Computed values

| formula | symmetry | theory | result |
|---|---|---|---|
| In<sub>3</sub>La<sub>9</sub>N<sub>2</sub> | P-3m1 | DFT (PBEsol) | plasma energy (carriers by spin, majority) 1.9 eV; states at Fermi level (carriers by spin, majority) 0.29 per eV per atom; electron phonon coupling lambda (carriers by spin, majority) 0.41; transport electron phonon coupling (carriers by spin, majority) 0.41; plasma energy (carriers by spin, minority) 2.0 eV; states at Fermi level (carriers by spin, minority) 0.34 per eV per atom |
| half-Heusler MnPtSn | - | DFT (PBEsol) | plasma energy (carriers by spin, majority) 5.0 eV; states at Fermi level (carriers by spin, majority) 0.25 per eV per atom; electron phonon coupling lambda (carriers by spin, majority) 0.25; transport electron phonon coupling (carriers by spin, majority) 0.24; plasma energy (carriers by spin, minority) 2.2 eV; states at Fermi level (carriers by spin, minority) 0.38 per eV per atom |
| Ca2Cu6P5 | I4/mmm | DFT (r2SCAN) | plasma energy 3.1 eV; root mean square Fermi speed 0.55 ×10⁶ m/s; coupling weighted logarithmic mean phonon energy 10 meV; coupling weighted root mean square phonon energy 17 meV; lambda times mean square phonon energy 150 meV²; phonon energy below which half of lambda lies 7.9 meV |
| Sc3Zr5N8 | R-3m | DFT (r2SCAN) | plasma energy 6.6 eV; root mean square Fermi speed 0.85 ×10⁶ m/s; states of both spins at Fermi level 0.27 per eV per atom; electron phonon coupling lambda 0.61; transport electron phonon coupling 0.76; phonon energy below which half of the transport coupling lies 32 meV |
| CuLaMg<sub>4</sub> | P-62m | DFT (r2SCAN) | plasma energy (a) 2.4 eV; plasma energy (c) 4.9 eV |
| PtSbS | P213 | PBEsol with spin–orbit coupling | plasma energy 2.7 eV; root mean square Fermi speed 0.34 ×10⁶ m/s; states of both spins at Fermi level 0.50 per eV per atom; electron phonon coupling lambda 0.60; transport electron phonon coupling 0.57; phonon energy below which half of the transport coupling lies 11 meV |
| B<sub>2</sub>GdRh<sub>3</sub> | P6/mmm | DFT (PBEsol) | plasma energy (carriers by spin, majority) 3.4 eV; states at Fermi level (carriers by spin, majority) 0.27 per eV per atom; electron phonon coupling lambda (carriers by spin, majority) 0.75; transport electron phonon coupling (carriers by spin, majority) 0.85; plasma energy (carriers by spin, minority) 3.5 eV; states at Fermi level (carriers by spin, minority) 0.25 per eV per atom |
| Sc2Rh5SiB2 | P4/mbm | DFT (r2SCAN) | plasma energy 3.2 eV; root mean square Fermi speed 0.52 ×10⁶ m/s; states of both spins at Fermi level 0.19 per eV per atom; electron phonon coupling lambda 0.27; transport electron phonon coupling 0.33; phonon energy below which half of the transport coupling lies 14 meV |
| CaLa4Te5 | I4/mmm | PBEsol with spin–orbit coupling | plasma energy 4.0 eV; root mean square Fermi speed 0.56 ×10⁶ m/s; coupling weighted logarithmic mean phonon energy 9.4 meV; coupling weighted root mean square phonon energy 11 meV; lambda times mean square phonon energy 47 meV²; phonon energy below which half of lambda lies 9.7 meV |
| L21 Au<sub>2</sub>InY | - | DFT (r2SCAN) | plasma energy 6.4 eV; root mean square Fermi speed 0.92 ×10⁶ m/s; coupling weighted logarithmic mean phonon energy 5.7 meV; coupling weighted root mean square phonon energy 8.5 meV; lambda times mean square phonon energy 52 meV²; phonon energy below which half of lambda lies 4.9 meV |
| Al<sub>2</sub>Rh<sub>3</sub>Ta | P4/mmm | DFT (r2SCAN) | plasma energy 5.4 eV; root mean square Fermi speed 0.73 ×10⁶ m/s; states of both spins at Fermi level 0.30 per eV per atom; electron phonon coupling lambda 0.32; transport electron phonon coupling 0.31; phonon energy below which half of the transport coupling lies 12 meV |
| Ge<sub>2</sub>Pd<sub>2</sub>Y | I4/mmm | DFT (r2SCAN) | plasma energy 5.5 eV; root mean square Fermi speed 0.68 ×10⁶ m/s; states of both spins at Fermi level 0.45 per eV per atom; electron phonon coupling lambda 0.51; transport electron phonon coupling 0.54; phonon energy below which half of the transport coupling lies 11 meV |
| monoclinic MoO<sub>2</sub> | - | DFT (r2SCAN) | plasma energy 2.4 eV; root mean square Fermi speed 0.40 ×10⁶ m/s; coupling weighted logarithmic mean phonon energy 43 meV; coupling weighted root mean square phonon energy 53 meV; lambda times mean square phonon energy 620 meV²; phonon energy below which half of lambda lies 42 meV |
| ScPtIn | P-62m | DFT (r2SCAN) | plasma energy 3.8 eV; root mean square Fermi speed 0.35 ×10⁶ m/s; coupling weighted logarithmic mean phonon energy 12 meV; coupling weighted root mean square phonon energy 16 meV; lambda times mean square phonon energy 170 meV²; phonon energy below which half of lambda lies 13 meV |
| AsCV<sub>2</sub> MAX phase | - | DFT (r2SCAN) | plasma energy 4.1 eV; root mean square Fermi speed 0.35 ×10⁶ m/s; states of both spins at Fermi level 0.62 per eV per atom; electron phonon coupling lambda 0.48; transport electron phonon coupling 0.52; phonon energy below which half of the transport coupling lies 30 meV |
| AlNTi<sub>2</sub> | R3m | DFT (r2SCAN) | plasma energy (a) 4.3 eV; plasma energy (c) 2.9 eV |
| Heusler InNi<sub>2</sub>Zr | Fm-3m | DFT (r2SCAN) | plasma energy 4.2 eV; root mean square Fermi speed 0.36 ×10⁶ m/s; states of both spins at Fermi level 0.79 per eV per atom; electron phonon coupling lambda 0.66; transport electron phonon coupling 0.70; phonon energy below which half of the transport coupling lies 11 meV |
| Cu<sub>3</sub>Si | Pmmn | DFT (r2SCAN) | plasma energy 7.2 eV; root mean square Fermi speed 0.96 ×10⁶ m/s; states of both spins at Fermi level 0.25 per eV per atom; electron phonon coupling lambda 0.26; transport electron phonon coupling 0.29; phonon energy below which half of the transport coupling lies 18 meV |
| HfMoAs | P-62m | PBEsol with spin–orbit coupling | plasma energy (a) 1.6 eV; plasma energy (c) 3.1 eV |
| GeTeZr | P4/nmm | DFT (r2SCAN) | plasma energy (a) 4.1 eV; plasma energy (c) 1.2 eV |
| C<sub>4</sub>Ta<sub>3</sub>Zr | Pm-3m | DFT (r2SCAN) | plasma energy 7.3 eV; root mean square Fermi speed 0.91 ×10⁶ m/s; coupling weighted logarithmic mean phonon energy 21 meV; coupling weighted root mean square phonon energy 38 meV; lambda times mean square phonon energy 1200 meV²; phonon energy below which half of lambda lies 16 meV |
| BCNiY | P4/nmm | DFT (r2SCAN) | plasma energy (a) 3.5 eV; plasma energy (c) 3.2 eV |
| Sr2CuO4 | I4/mmm | DFT (r2SCAN) | plasma energy 3.4 eV; root mean square Fermi speed 0.61 ×10⁶ m/s; coupling weighted logarithmic mean phonon energy 41 meV; coupling weighted root mean square phonon energy 46 meV; lambda times mean square phonon energy 550 meV²; phonon energy below which half of lambda lies 46 meV |
| Al<sub>5</sub>BaCuIr | Imm2 | PBEsol with spin–orbit coupling | plasma energy (a) 5.2 eV; plasma energy (b) 3.4 eV; plasma energy (c) 3.9 eV |
| SrAu2Si2 | I4/mmm | PBEsol with spin–orbit coupling | plasma energy (a) 5.3 eV; plasma energy (c) 5.8 eV |
| AlHfRh<sub>4</sub>Zn<sub>2</sub> | P4/mmm | PBEsol with spin–orbit coupling | plasma energy 3.9 eV; root mean square Fermi speed 0.57 ×10⁶ m/s; coupling weighted logarithmic mean phonon energy 17 meV; coupling weighted root mean square phonon energy 20 meV; lambda times mean square phonon energy 44 meV²; phonon energy below which half of lambda lies 17 meV |
| Zr3Si2 | P4/mbm | DFT (r2SCAN) | plasma energy (a) 3.4 eV; plasma energy (c) 3.8 eV |
| SrSi6 | Cmcm | DFT (r2SCAN) | plasma energy (a) 7.4 eV; plasma energy (b) 2.2 eV; plasma energy (c) 2.4 eV |
| MoSi2-type Hf2Cu | I4/mmm | PBEsol with spin–orbit coupling | plasma energy (a) 3.7 eV; plasma energy (c) 2.8 eV |
| AgS<sub>6</sub>Ti<sub>3</sub> | P-31c | DFT (r2SCAN) | plasma energy 2.2 eV; root mean square Fermi speed 0.31 ×10⁶ m/s; states of both spins at Fermi level 0.38 per eV per atom; electron phonon coupling lambda 0.32; transport electron phonon coupling 0.46; phonon energy below which half of the transport coupling lies 17 meV |
| LaMnSi | P4/nmm | DFT (PBEsol) | plasma energy (carriers by spin, each) 1.1 eV; states at Fermi level (carriers by spin, each) 0.31 per eV per atom; electron phonon coupling lambda (carriers by spin, each) 0.52; transport electron phonon coupling (carriers by spin, each) 0.52 |
| Sc3Sb2Te | P63/mmc | PBEsol with spin–orbit coupling | plasma energy (a) 3.4 eV; plasma energy (c) 1.2 eV |